formula & symmetry & system & theory & result \\
\hline
Ga$_{2}$BPAs$_{2}$ & Imm2, orthorhombic & +3% equibiaxial strain in (001), other strain components zero & vdW-DF-cx & harmonic mean of the directional hole effective masses 0.139 m0 \\
Ag$_{7}$In & Fm$\bar{3}$m, cubic & - & HSE06 & softest optical mode frequency at q = 0 (negative if unstable) 65.46 cm-1 \\